Computed values

Crystal; Symmetry; Case; Method; Remark; Result
orthorhombic Ba₄Ga₃Ge; Pmm2; neutral germanium vacancy, 32-atom cell, from the pure elements; HSE06 hybrid DFT; doubtful: it includes the strain energy of another functional's geometry; ΔE_f 1.83 eV
(010) monoclinic YO₂ surface; C2/m; 9.3 Å film; vdW-DF2; -; computed direct band gap 2.173 eV